First-principles data

When Y4MnFeZn2C2 in I4/mmm is calculated with LDA (remark: doubtful: it includes the strain energy of another functional's geometry), the energy of mixing from Y2FeZnC and Y2MnZnC in the P4/mmm structure is -5.494 meV/atom.